{"formula": "TlKI2", "sg": "R-3m", "case": "(11-20)-oriented surface, 7.4 Å film", "xc": "LDA", "electron affinity [eV]": 2.78}
{"formula": "AuRb2Cl", "sg": "R-3m", "case": "bromine on the chlorine site (BrCl), 1 in 7", "xc": "PBEsol", "substitution energy [eV]": 0.24}
{"formula": "Cu8Al3", "sg": "C2/m", "case": "(100) surface, 4.0 Å film", "xc": "r²SCAN", "work function [eV]": 4.48}
{"formula": "Cs2AcLaS4", "sg": "P2/m", "xc": "r²SCAN", "lattice constant a [Å]": 7.633, "lattice constant b [Å]": 4.406, "lattice constant c [Å]": 8.493}
{"formula": "W2Ca2N5", "sg": "C2/m", "case": "(110)-oriented surface, 14.0 Å film", "xc": "rMS-RPBEl", "electron affinity [eV]": 1.47}
{"formula": "CdI2-type tin(IV) selenide", "case": "iridium on the tin site (IrSn), 1 in 9", "xc": "optB88-vdW", "calculated gap between filled and empty levels [eV]": 0.000}
{"formula": "CoFePI", "sg": "Pmm2", "case": "nanosheet, 1 layer", "xc": "MACE-MPA-0 (machine-learned potential)", "remark": "doubtful: it includes the strain energy of another functional's geometry", "formation energy [eV per atom]": 0.07}
{"formula": "Bi2CaSrBa2", "sg": "P-4m2", "xc": "HSE06", "calculated band gap [eV]": 0.00}
{"formula": "Ga6P3As2Sb", "sg": "Pm", "case": "neutral arsenic vacancy (VAs) (site 2 of 2), 24-atom cell, from the pure elements", "xc": "AM05", "remark": "doubtful: it includes the strain energy of another functional's geometry", "formation energy [eV]": 2.96}
{"formula": "HfV2H4", "sg": "I41/a", "case": "Ni substituting for V, 25% Ni", "xc": "PBEsol+DMFT", "largest lasting moment of a d shell in the paramagnet [μB]": 0.437, "largest instantaneous moment of a d shell [μB]": 1.906}
{"formula": "AuNi2PtSc4", "sg": "R-3m", "case": "(11-20)-oriented surface, 6.8 Å film", "xc": "HSE06", "remark": "doubtful: it includes the strain energy of another functional's geometry", "surface energy [J/m²]": 1.27}
{"formula": "InAlSb2", "sg": "R3m", "xc": "DD-r2SCANH", "calculated widest gap near the Fermi level [eV]": 1.128, "calculated gap between filled and empty levels [eV]": 1.128}